When tetragonal ZnSnO2 (space group No. 99) (external pressure of 3 GPa) is calculated with PBE+D2 (remark: doubtful), the hole conductivity effective mass (directional harmonic mean) is 0.587 m0. We ran DFT-PBE on V2MnCoAs2 (space group R3m) and found that its c33 is 298.4 GPa and its c44 is 80.91 GPa. When hexagonal BaTiSi3O9 (space group No. 188) ((10-10) in-plane biaxial strain of +1%) is calculated with DFT-r2SCAN, the calculated smallest direct gap is 3.667 eV. We ran SevenNet-0 (machine-learned potential) on wurtzite beryllium sulphide and found that its E_form is -1.07 eV per atom. Experiment gives BeS (zincblende, F-43m) a formation enthalpy of -56 kcal/mol (298.15 K, solution calorimetry). When cubic Fe4Co3Pd (space group No. 229) (at the lattice parameters of Fe4Co3Ni) is calculated with DFT-PBEsol, the ⟨d_NN⟩ is 2.425 Å and the mean distance between the palladium site and the 8 closest atoms is 2.425 Å. We ran DFT-r2SCAN on tetragonal hafnium germanate (space group No. 119) (at the lattice parameters of HfTiO4) and found that its calculated smallest direct gap is 3.453 eV. We ran DFT-PBE on hexagonal CaZrRh6Si4 (space group No. 191) and found that its E_form is -0.82 eV per atom. We ran GFN1-xTB (tight binding) on 3R-tungsten diselenide (remark: doubtful: it relaxed to a cell whose proportions differ from the given one's by over 8%) and found that its B_0 is 54 GPa. When WSe2 (P63/mmc) is measured, the bulk modulus is 72 GPa. When rhombohedral MoSeTe (space group No. 160) is calculated with PBE+D3(BJ), the volume per atom is 21.8 A^3/atom. When LaYO3 (space group P3m1) (-3.6% biaxial strain in the (11-20) plane) is calculated with GW (G0W0@PBE), the calculated band gap E_g is 5.36 eV. When tetragonal ScBa2NbO6 (space group No. 123) ((001) in-plane biaxial strain of +0.8%) is calculated with DFT-r2SCAN, the strain perpendicular to the (001) plane is -0.483 %. We ran DFT (LDA) on Pd3Cu3Sb2 (space group Pmm2) and found that its density of states within about 0.2 eV of the Fermi energy is 0.380 states/eV per atom.